Computed values

formula, space group, functional, remark, result
PtPb4S4Se, R-3m, OFR2, doubtful, DOS within ~0.2 eV of EF 0.395 states/eV per atom
Ga6Sc2HfLa3, Cmmm, HSE06, -, ΔEf -0.58 eV per atom